Relaxed structures from a DFT study of AlI3 adsorbed on Al-terminated Al3Ti(110) precovered with 15.0 F per nm²

They can include metastable forms and reference structures, such as a clean host or a free molecule. Learned potentials proposed many of the starting structures, and made any amorphous part.

A slab (Al67F21I3Ti18), relaxed in rev-vdW-DF2 with the first 48 atoms held:
109
Lattice="10.842 0 0 -2.7105 12.9145 0 0 0 27.5" pbc="T T F"
Al 1.355 2.152 6
Al 4.066 2.152 6
Al 6.776 2.152 6
Al 9.487 2.152 6
Al -1.355 6.457 6
Al 1.355 6.457 6
Al 4.066 6.457 6
Al 6.776 6.457 6
Al -1.355 10.762 6
Al 1.355 10.762 6
Al 4.066 10.762 6
Al 6.776 10.762 6
Al 0 0 7.355
Ti 2.711 0 7.355
Al 5.421 0 7.355
Ti 8.132 0 7.355
Ti 0 4.305 7.355
Al 2.71 4.305 7.355
Ti 5.421 4.305 7.355
Al 8.132 4.305 7.355
Al 0 8.61 7.355
Ti 2.711 8.61 7.355
Al 5.421 8.61 7.355
Ti 8.131 8.61 7.355
Al 1.355 2.152 8.71
Al 4.066 2.152 8.71
Al 6.776 2.152 8.71
Al 9.487 2.152 8.71
Al -1.355 6.457 8.71
Al 1.355 6.457 8.71
Al 4.066 6.457 8.71
Al 6.776 6.457 8.71
Al -1.355 10.762 8.71
Al 1.355 10.762 8.71
Al 4.066 10.762 8.71
Al 6.776 10.762 8.71
Ti 0 0 10.066
Al 2.711 0 10.066
Ti 5.421 0 10.066
Al 8.132 0 10.066
Al 0 4.305 10.066
Ti 2.71 4.305 10.066
Al 5.421 4.305 10.066
Ti 8.132 4.305 10.066
Ti 0 8.61 10.066
Al 2.711 8.61 10.066
Ti 5.421 8.61 10.066
Al 8.131 8.61 10.066
Al 1.378 2.182 11.426
Al 4.068 2.166 11.422
Al 4.05 6.436 11.4
Al 1.349 6.454 11.42
Al 9.46 6.452 11.426
Al 1.352 10.768 11.425
Al 6.788 2.17 11.456
Al 6.763 6.477 11.524
Al -1.365 10.774 11.49
Al 4.045 10.767 11.468
Al 9.48 2.148 11.554
Al 6.77 10.754 11.561
Ti 2.665 0.035 12.719
Al 0.061 0.119 12.712
Ti 5.444 4.304 12.719
Ti -0.019 4.365 12.681
Al 2.767 4.374 12.749
Ti 2.704 8.601 12.701
Al 5.301 8.62 12.68
Ti 8.098 8.611 12.698
Ti 5.432 12.88 12.726
Al 5.269 0.052 12.793
Al 8.142 4.284 12.786
Al 0.107 8.631 12.779
F 6.575 0.137 14.032
F -1.194 8.478 14.037
Al 4.112 6.478 14.134
Al 3.927 2.177 14.197
Al 1.395 6.603 14.208
Al 1.422 10.77 14.167
F 0.632 3.192 14.413
Al 6.704 10.596 14.444
F 7.216 8.853 14.569
F 6.21 12.312 14.581
Al 9.59 2.796 14.704
Al 6.428 2.975 14.822
Al -1.103 5.627 14.803
Al 6.553 5.611 14.803
Al -1.049 11.681 14.845
Al 1.388 1.449 14.891
Al 3.653 9.46 15.047
F 7.981 2.18 15.311
F 2.754 6.084 15.345
F 8.156 6.333 15.33
F 8.224 10.964 15.374
F 5.406 6.788 15.507
F 5.277 10.177 15.465
F 0.101 10.491 15.506
F 2.683 10.936 15.518
F 10.485 1.518 15.61
F 5.223 1.91 15.585
F 2.699 2.441 15.623
F 0.128 6.636 15.626
F 9.644 4.175 15.937
F 1.611 0.056 16.114
F 6.631 4.303 16.094
F 3.512 8.579 16.576
Al 3.333 8.391 18.423
I 0.855 8.749 18.694
I 4.134 6.04 18.83
I 4.844 10.24 19.213

A slab (Al67F21I3Ti18), relaxed in rev-vdW-DF2 with the first 48 atoms held:
109
Lattice="10.842 0 0 -2.7105 12.9145 0 0 0 27.5" pbc="T T F"
Al 1.355 2.152 6
Al 4.066 2.152 6
Al 6.776 2.152 6
Al 9.487 2.152 6
Al -1.355 6.457 6
Al 1.355 6.457 6
Al 4.066 6.457 6
Al 6.776 6.457 6
Al -1.355 10.762 6
Al 1.355 10.762 6
Al 4.066 10.762 6
Al 6.776 10.762 6
Al 0 0 7.355
Ti 2.711 0 7.355
Al 5.421 0 7.355
Ti 8.132 0 7.355
Ti 0 4.305 7.355
Al 2.71 4.305 7.355
Ti 5.421 4.305 7.355
Al 8.132 4.305 7.355
Al 0 8.61 7.355
Ti 2.711 8.61 7.355
Al 5.421 8.61 7.355
Ti 8.131 8.61 7.355
Al 1.355 2.152 8.71
Al 4.066 2.152 8.71
Al 6.776 2.152 8.71
Al 9.487 2.152 8.71
Al -1.355 6.457 8.71
Al 1.355 6.457 8.71
Al 4.066 6.457 8.71
Al 6.776 6.457 8.71
Al -1.355 10.762 8.71
Al 1.355 10.762 8.71
Al 4.066 10.762 8.71
Al 6.776 10.762 8.71
Ti 0 0 10.066
Al 2.711 0 10.066
Ti 5.421 0 10.066
Al 8.132 0 10.066
Al 0 4.305 10.066
Ti 2.71 4.305 10.066
Al 5.421 4.305 10.066
Ti 8.132 4.305 10.066
Ti 0 8.61 10.066
Al 2.711 8.61 10.066
Ti 5.421 8.61 10.066
Al 8.131 8.61 10.066
Al 1.378 2.182 11.426
Al 4.068 2.166 11.422
Al 4.049 6.435 11.4
Al 1.349 6.454 11.42
Al 9.46 6.452 11.427
Al 1.352 10.768 11.424
Al 6.787 2.17 11.455
Al 6.762 6.477 11.524
Al -1.366 10.774 11.489
Al 4.044 10.768 11.468
Al 9.479 2.148 11.554
Al 6.769 10.754 11.561
Ti 2.664 0.035 12.719
Al 0.059 0.118 12.712
Ti 5.443 4.304 12.719
Ti -0.02 4.365 12.682
Ti 2.704 8.6 12.702
Al 5.3 8.62 12.68
Ti 8.098 8.612 12.696
Ti 5.432 12.88 12.727
Al 5.268 0.053 12.792
Al 8.141 4.283 12.786
Al 2.766 4.375 12.75
Al 0.106 8.631 12.78
F 6.574 0.141 14.031
F -1.197 8.484 14.037
Al 4.109 6.479 14.135
Al 3.924 2.176 14.197
Al 1.394 6.602 14.209
Al 1.42 10.772 14.166
F 0.63 3.191 14.412
Al 6.701 10.596 14.444
F 7.211 8.851 14.566
F 6.204 12.31 14.585
Al 9.586 2.795 14.705
Al 6.425 2.976 14.823
Al -1.105 5.627 14.803
Al 6.55 5.612 14.803
Al -1.051 11.68 14.844
Al 1.385 1.448 14.891
Al 3.65 9.46 15.047
F 7.978 2.179 15.314
F 2.752 6.085 15.348
F 8.154 6.333 15.329
F 8.221 10.962 15.373
F 5.403 6.788 15.509
F 5.275 10.173 15.467
F 0.1 10.492 15.506
F 2.683 10.939 15.516
F 10.482 1.518 15.611
F 5.22 1.911 15.587
F 2.695 2.441 15.623
F 0.125 6.637 15.625
F 9.641 4.175 15.938
F 1.608 0.055 16.113
F 6.628 4.304 16.095
F 3.503 8.582 16.578
Al 3.315 8.409 18.425
I 0.832 8.737 18.682
I 4.147 6.072 18.853
I 4.792 10.287 19.21

A slab (Al67F21I3Ti18), relaxed in rev-vdW-DF2 with the first 48 atoms held:
109
Lattice="10.842 0 0 -2.7105 12.9145 0 0 0 27.5" pbc="T T F"
Al 1.355 2.152 6
Al 4.066 2.152 6
Al 6.776 2.152 6
Al 9.487 2.152 6
Al -1.355 6.457 6
Al 1.355 6.457 6
Al 4.066 6.457 6
Al 6.776 6.457 6
Al -1.355 10.762 6
Al 1.355 10.762 6
Al 4.066 10.762 6
Al 6.776 10.762 6
Al 0 0 7.355
Ti 2.711 0 7.355
Al 5.421 0 7.355
Ti 8.132 0 7.355
Ti 0 4.305 7.355
Al 2.71 4.305 7.355
Ti 5.421 4.305 7.355
Al 8.132 4.305 7.355
Al 0 8.61 7.355
Ti 2.711 8.61 7.355
Al 5.421 8.61 7.355
Ti 8.131 8.61 7.355
Al 1.355 2.152 8.71
Al 4.066 2.152 8.71
Al 6.776 2.152 8.71
Al 9.487 2.152 8.71
Al -1.355 6.457 8.71
Al 1.355 6.457 8.71
Al 4.066 6.457 8.71
Al 6.776 6.457 8.71
Al -1.355 10.762 8.71
Al 1.355 10.762 8.71
Al 4.066 10.762 8.71
Al 6.776 10.762 8.71
Ti 0 0 10.066
Al 2.711 0 10.066
Ti 5.421 0 10.066
Al 8.132 0 10.066
Al 0 4.305 10.066
Ti 2.71 4.305 10.066
Al 5.421 4.305 10.066
Ti 8.132 4.305 10.066
Ti 0 8.61 10.066
Al 2.711 8.61 10.066
Ti 5.421 8.61 10.066
Al 8.131 8.61 10.066
Al 1.386 2.191 11.404
Al 4.104 2.165 11.435
Al 6.788 2.178 11.412
Al 1.337 6.442 11.412
Al 4.035 6.412 11.414
Al 1.346 10.72 11.389
Al 9.47 2.157 11.455
Al 9.462 6.438 11.485
Al 6.76 6.455 11.541
Al -1.375 10.783 11.469
Al 4.051 10.786 11.557
Al 6.77 10.797 11.588
Ti 0.035 12.878 12.642
Ti -0.048 4.251 12.732
Al 2.633 4.339 12.739
Ti 5.391 4.274 12.732
Ti 2.703 8.589 12.699
Al 5.303 8.562 12.68
Ti 8.111 8.626 12.68
Ti 8.185 0.03 12.782
Al 0.095 0.284 12.774
Al 8.101 4.221 12.772
Al 0.111 8.65 12.803
Al 2.681 12.851 12.79
F 6.527 0.769 14.117
Al 4.146 6.434 14.134
F -1.209 8.609 14.05
Al 1.388 6.529 14.17
Al 1.422 10.829 14.175
F 3.133 1.415 14.252
Al 6.613 10.758 14.42
F 7.152 9.013 14.482
Al 6.565 2.692 14.713
Al 3.977 3.076 14.685
F 6.012 12.439 14.692
Al 6.567 5.496 14.794
Al -1.103 5.677 14.76
Al -1.123 11.777 14.79
Al 1.374 1.829 14.894
Al 9.727 3.044 14.894
Al 3.628 9.441 15.062
F 8.123 6.405 15.173
F 2.763 6.113 15.333
F 8.192 2.191 15.368
F 8.136 11.134 15.364
F 0.12 6.735 15.543
F 5.451 6.73 15.483
F 5.228 10.221 15.454
F 0.043 10.647 15.523
F 2.651 10.888 15.583
F 5.159 2.205 15.807
F 2.491 3.022 15.785
F 1.651 0.285 15.915
F -0.071 2.08 15.999
F 6.79 4.203 15.994
F 9.559 4.434 16.094
F 3.573 8.514 16.57
Al 3.388 8.175 18.392
I 4.059 5.749 18.636
I 0.934 8.639 18.694
I 5.014 9.849 19.323

A slab (Al67F21I3Ti18), relaxed in rev-vdW-DF2 with the first 48 atoms held:
109
Lattice="10.842 0 0 -2.7105 12.9145 0 0 0 27.5" pbc="T T F"
Al 1.355 2.152 6
Al 4.066 2.152 6
Al 6.776 2.152 6
Al 9.487 2.152 6
Al -1.355 6.457 6
Al 1.355 6.457 6
Al 4.066 6.457 6
Al 6.776 6.457 6
Al -1.355 10.762 6
Al 1.355 10.762 6
Al 4.066 10.762 6
Al 6.776 10.762 6
Al 0 0 7.355
Ti 2.711 0 7.355
Al 5.421 0 7.355
Ti 8.132 0 7.355
Ti 0 4.305 7.355
Al 2.71 4.305 7.355
Ti 5.421 4.305 7.355
Al 8.132 4.305 7.355
Al 0 8.61 7.355
Ti 2.711 8.61 7.355
Al 5.421 8.61 7.355
Ti 8.131 8.61 7.355
Al 1.355 2.152 8.71
Al 4.066 2.152 8.71
Al 6.776 2.152 8.71
Al 9.487 2.152 8.71
Al -1.355 6.457 8.71
Al 1.355 6.457 8.71
Al 4.066 6.457 8.71
Al 6.776 6.457 8.71
Al -1.355 10.762 8.71
Al 1.355 10.762 8.71
Al 4.066 10.762 8.71
Al 6.776 10.762 8.71
Ti 0 0 10.066
Al 2.711 0 10.066
Ti 5.421 0 10.066
Al 8.132 0 10.066
Al 0 4.305 10.066
Ti 2.71 4.305 10.066
Al 5.421 4.305 10.066
Ti 8.132 4.305 10.066
Ti 0 8.61 10.066
Al 2.711 8.61 10.066
Ti 5.421 8.61 10.066
Al 8.131 8.61 10.066
Al 4.053 2.198 11.415
Al 4.062 6.425 11.373
Al 9.447 6.44 11.431
Al 1.343 6.454 11.364
Al -1.375 10.752 11.445
Al 1.387 2.174 11.464
Al 6.79 2.163 11.466
Al 6.771 6.468 11.525
Al 4.061 10.733 11.472
Al 1.352 10.763 11.462
Al 9.495 2.138 11.551
Al 6.759 10.753 11.561
Al 0.053 0.041 12.702
Ti -0.009 4.382 12.682
Al 0.081 8.469 12.747
Al 5.305 8.547 12.672
Ti 8.098 8.61 12.67
Ti -0.068 12.865 12.682
Al 2.632 12.9 12.72
Al 8.152 4.232 12.793
Ti 5.441 4.29 12.76
Al 2.738 4.419 12.779
Ti 2.699 8.518 12.759
Ti 5.458 12.875 12.754
F 6.545 0.062 14.028
F -1.213 8.575 14.026
Al 1.415 6.476 14.121
Al 4.073 6.457 14.102
F 4.151 0.748 14.189
Al 1.383 10.499 14.172
Al 4.112 2.576 14.397
F 0.587 3.167 14.441
Al 6.665 10.693 14.41
F 7.147 8.932 14.495
Al 6.599 5.808 14.687
F 6.157 12.39 14.67
Al 1.241 1.412 14.818
Al 9.563 2.861 14.776
Al -1.061 5.689 14.766
Al -1.083 11.569 14.79
Al 6.528 3.201 14.965
Al 3.673 9.464 15.03
F 8.221 6.496 15.204
F 8.175 10.971 15.408
F 2.658 2.336 15.482
F 7.982 2.286 15.494
F 5.446 6.936 15.458
F 5.259 10.223 15.475
F 2.634 10.923 15.487
F 0.138 6.735 15.584
F 0.063 10.424 15.553
F 10.439 1.541 15.683
F 5.266 2.317 15.885
F 1.646 0.031 15.997
F 9.665 4.278 15.965
F 6.763 4.601 16.105
F 3.533 8.696 16.658
I 2.884 5.34 16.98
Al 3.217 7.67 18.114
I 1.067 8.525 19.037
I 5.339 7.733 19.414

A slab (Al67F21I3Ti18), relaxed in rev-vdW-DF2 with the first 48 atoms held:
109
Lattice="10.842 0 0 -2.7105 12.9145 0 0 0 27.5" pbc="T T F"
Al 1.355 2.152 6
Al 4.066 2.152 6
Al 6.776 2.152 6
Al 9.487 2.152 6
Al -1.355 6.457 6
Al 1.355 6.457 6
Al 4.066 6.457 6
Al 6.776 6.457 6
Al -1.355 10.762 6
Al 1.355 10.762 6
Al 4.066 10.762 6
Al 6.776 10.762 6
Al 0 0 7.355
Ti 2.711 0 7.355
Al 5.421 0 7.355
Ti 8.132 0 7.355
Ti 0 4.305 7.355
Al 2.71 4.305 7.355
Ti 5.421 4.305 7.355
Al 8.132 4.305 7.355
Al 0 8.61 7.355
Ti 2.711 8.61 7.355
Al 5.421 8.61 7.355
Ti 8.131 8.61 7.355
Al 1.355 2.152 8.71
Al 4.066 2.152 8.71
Al 6.776 2.152 8.71
Al 9.487 2.152 8.71
Al -1.355 6.457 8.71
Al 1.355 6.457 8.71
Al 4.066 6.457 8.71
Al 6.776 6.457 8.71
Al -1.355 10.762 8.71
Al 1.355 10.762 8.71
Al 4.066 10.762 8.71
Al 6.776 10.762 8.71
Ti 0 0 10.066
Al 2.711 0 10.066
Ti 5.421 0 10.066
Al 8.132 0 10.066
Al 0 4.305 10.066
Ti 2.71 4.305 10.066
Al 5.421 4.305 10.066
Ti 8.132 4.305 10.066
Ti 0 8.61 10.066
Al 2.711 8.61 10.066
Ti 5.421 8.61 10.066
Al 8.131 8.61 10.066
Al 6.797 2.136 11.425
Al 1.396 2.202 11.437
Al 4.073 2.155 11.402
Al 1.351 6.473 11.39
Al 9.466 6.457 11.444
Al 1.348 10.775 11.408
Al 9.508 2.141 11.528
Al 4.058 6.418 11.476
Al 6.767 6.455 11.541
Al -1.36 10.776 11.483
Al 4.055 10.762 11.481
Al 6.77 10.761 11.548
Ti 5.473 4.223 12.642
Ti 2.675 0.036 12.737
Al 0.083 0.124 12.694
Ti 0.005 4.378 12.68
Al 5.316 8.506 12.702
Ti 2.707 8.616 12.748
Ti 8.104 8.615 12.682
Ti 5.442 12.908 12.695
Al 5.287 0.067 12.8
Al 8.158 4.211 12.757
Al 2.784 4.427 12.809
Al 0.096 8.626 12.797
F 6.61 0.096 14.043
F -1.233 8.543 14.055
Al 3.929 2.216 14.182
Al 1.353 6.465 14.159
Al 1.34 10.817 14.155
Al 6.745 10.737 14.337
F 0.624 3.188 14.433
F 7.088 8.946 14.513
F 6.356 12.498 14.528
Al 9.591 2.817 14.72
Al -1.165 5.646 14.744
Al 6.467 5.628 14.657
Al 6.439 2.986 14.782
Al 3.785 7.241 14.846
Al 1.405 1.473 14.884
Al 3.704 9.866 14.887
Al -1.046 11.711 14.863
F 8.077 6.358 15.222
F 7.984 2.202 15.322
F 5.303 10.489 15.422
F 8.22 10.985 15.37
F 10.483 1.536 15.633
F 5.238 1.931 15.576
F 2.707 2.454 15.646
F 2.604 6.121 15.599
F 0.023 6.673 15.589
F 5.34 6.665 15.605
F 0.07 10.509 15.575
F 2.61 11.087 15.592
F 9.604 4.217 15.928
F 6.596 4.343 16.019
F 1.586 0.082 16.145
F 3.736 8.563 16.161
I 7.663 0.084 18.177
Al 10.069 0.161 18.741
I 0.358 2.331 19.11
I -2.261 10.951 19.067

A slab (Al66F21Ti18), relaxed in rev-vdW-DF2 with the first 48 atoms held:
105
Lattice="10.842 0 0 -2.7105 12.9145 0 0 0 27.5" pbc="T T F"
Al 1.355 2.152 6
Al 4.066 2.152 6
Al 6.776 2.152 6
Al 9.487 2.152 6
Al -1.355 6.457 6
Al 1.355 6.457 6
Al 4.066 6.457 6
Al 6.776 6.457 6
Al -1.355 10.762 6
Al 1.355 10.762 6
Al 4.066 10.762 6
Al 6.776 10.762 6
Al 0 0 7.355
Ti 2.711 0 7.355
Al 5.421 0 7.355
Ti 8.132 0 7.355
Ti 0 4.305 7.355
Al 2.71 4.305 7.355
Ti 5.421 4.305 7.355
Al 8.132 4.305 7.355
Al 0 8.61 7.355
Ti 2.711 8.61 7.355
Al 5.421 8.61 7.355
Ti 8.131 8.61 7.355
Al 1.355 2.152 8.71
Al 4.066 2.152 8.71
Al 6.776 2.152 8.71
Al 9.487 2.152 8.71
Al -1.355 6.457 8.71
Al 1.355 6.457 8.71
Al 4.066 6.457 8.71
Al 6.776 6.457 8.71
Al -1.355 10.762 8.71
Al 1.355 10.762 8.71
Al 4.066 10.762 8.71
Al 6.776 10.762 8.71
Ti 0 0 10.066
Al 2.711 0 10.066
Ti 5.421 0 10.066
Al 8.132 0 10.066
Al 0 4.305 10.066
Ti 2.71 4.305 10.066
Al 5.421 4.305 10.066
Ti 8.132 4.305 10.066
Ti 0 8.61 10.066
Al 2.711 8.61 10.066
Ti 5.421 8.61 10.066
Al 8.131 8.61 10.066
Al 1.379 2.182 11.426
Al 4.068 2.165 11.419
Al 4.049 6.437 11.408
Al 1.35 6.457 11.416
Al 9.459 6.453 11.428
Al 1.352 10.767 11.424
Al 6.788 2.169 11.453
Al 6.763 6.478 11.522
Al -1.366 10.773 11.487
Al 4.044 10.767 11.47
Al 9.481 2.148 11.552
Al 6.767 10.752 11.56
Ti 2.665 0.033 12.717
Al 0.058 0.115 12.707
Ti 5.444 4.302 12.714
Ti -0.017 4.369 12.679
Ti 2.701 8.599 12.706
Al 5.294 8.617 12.693
Ti 8.096 8.611 12.695
Ti 5.432 12.881 12.726
Al 5.27 0.051 12.79
Al 8.143 4.283 12.779
Al 2.769 4.379 12.751
Al 0.105 8.629 12.786
F 6.575 0.155 14.03
F -1.203 8.49 14.043
Al 3.923 2.175 14.189
Al 4.102 6.5 14.168
Al 1.391 6.593 14.212
Al 1.433 10.763 14.165
F 0.637 3.181 14.404
Al 6.684 10.599 14.431
F 7.194 8.848 14.561
F 6.208 12.321 14.584
Al 9.593 2.79 14.692
Al 6.43 2.966 14.802
Al -1.099 5.623 14.788
Al 6.554 5.601 14.783
Al -1.048 11.667 14.827
Al 1.39 1.436 14.878
Al 3.636 9.428 15.158
F 7.985 2.178 15.31
F 8.156 6.323 15.326
F 2.74 6.042 15.352
F 8.217 10.955 15.359
F 5.281 10.195 15.484
F 0.1 10.491 15.526
F 2.682 10.966 15.504
F 10.488 1.519 15.613
F 5.223 1.914 15.587
F 2.694 2.427 15.631
F 0.113 6.641 15.642
F 5.399 6.73 15.553
F 9.649 4.17 15.933
F 1.604 0.039 16.108
F 6.631 4.292 16.086
F 3.456 8.549 16.57
